Computed values

| Crystal | Symmetry | System | Theory | Remark | Work function φ [eV] |
|---|---|---|---|---|---|
| Ti4CSb2 | - | (001) film, about 14 Å thick (on the ordered crystal's own axes), with V for the outermost Ti | r²SCAN | - | 4.07 |
| TiWN | I41md | (110) surface, 6.0 Å film | rev-vdW-DF2 | - | 3.80 |
| WRh$_8$ | No. 139 | (110) surface, thickness t = 11.4 Å | r²SCAN | - | 4.79 |
| Zr$_2$O | No. 136 | (001) surface, thickness t = 4.9 Å | HSE12s | - | 3.33 |
| Pd$_8$Zn$_2$As | No. 71 | (001) surface, thickness t = 13.2 Å | r²SCAN+SOC | - | 4.94 |
| Au$_2$SnSb | No. 166 | (10$\bar{1}$0) surface, thickness t = 11.7 Å | r²SCAN | - | 4.57 |
| TaNb$_2$ | - | (001) thin film, about 10 Å thick, with nickel in place of the outermost niobium | LDA | - | 4.95 |
| FeIr2Ni8 | C2/m | (110) surface, 6.8 Å film | vdW-DF | - | 4.59 |
| MnSb$_2$ (manganese diantimonide) | No. 205 | (111) surface, thickness t = 3.7 Å | vdW-DF-cx | doubtful | 4.26 |
| MnGeTe$_3$ | No. 148 | two-dimensional structure, 2 monolayers | LDA | - | 4.95 |
| HfZrVS$_6$ | No. 146 | two-dimensional structure, layer number N = 1 | rMS-RPBEl | - | 6.04 |
| SrAu$_2$ZnGa | No. 119 | (100) surface, thickness t = 6.4 Å | r²SCAN | - | 3.52 |